Compound & Symmetry & System & Method & Remark & γ_surf [J m-2] \\
\hline
monoclinic NbRh & P2/m & (001) facet, 11.3 Å slab & r²SCAN & - & 2.21 \\
tetragonal Mg5PdCu4 & P4/mmm & (110) facet, 8.8 Å slab & PET-OMat-S (machine-learned potential) & - & 0.98 \\
orthorhombic Sr2PdO4 & Pbam & (010) facet, 9.8 Å slab & GGA-PBEsol & - & 1.47 \\
ScWO4 & Cmmm & (010) surface, 10.4 Å film & GGA-PBEsol & - & 0.68 \\
rhombohedral PtNi2Si3 & R3m & (11-20) facet, 7.4 Å slab & r2SCAN+rVV10 & doubtful: it includes the strain energy of another functional's geometry & 1.80 \\
orthorhombic rhodium germanide & - & (001) facet, 12.9 Å slab & PET-OMAD-S (machine-learned potential) & - & 1.69 \\
tetragonal SrAuBi2 & P4/nmm & (100) facet, 9.5 Å slab & HSE & doubtful: it includes the strain energy of another functional's geometry & 0.40 \\
BaAu & Pnma & (100) surface, 8.3 Å film & HSE & doubtful: it includes the strain energy of another functional's geometry & 0.51 \\
monoclinic pentamagnesium digallide & C2/c & (001) facet, 11.3 Å slab & HSE12s & doubtful: it includes the strain energy of another functional's geometry & 0.79 \\
hexagonal TaAgS2 & P6_3/mmc & (10-10) facet, 14.2 Å slab & HSE & doubtful: it includes the strain energy of another functional's geometry & 1.09 \\
orthorhombic BaSr2Pd & Cmcm & (001) facet, 10.4 Å slab & HSE & doubtful: it includes the strain energy of another functional's geometry & 0.33 \\
hexagonal HfAuIn & P-6m2 & (11-20) facet, 4.7 Å slab & GGA-PBEsol & - & 1.21 \\